Simulation summary

Formula, Space group, Case, Theory, Remark, Calculated band gap E_g [eV], expt.
TiHf₂S₅Se, Cm, -, TM, -, 0.54, -
wadsleyite (magnesium orthosilicate), Imma, at 10 GPa, r²SCANh, -, 6.86, "Mg2SiO4 (forsterite, Pnma) at ambient pressure: band gap = 8.7 eV (300 K, normal-incidence specular reflectance)"
SrYLuF₈, C2/m, -, HSE06, "doubtful: the cells may differ in a second way, such as a distortion that only some of them made, so their differences needn't come from the stated change", 9.43, -
Ta₄Ru₅Ag, C2/m, -, HSE06, -, 0.00, -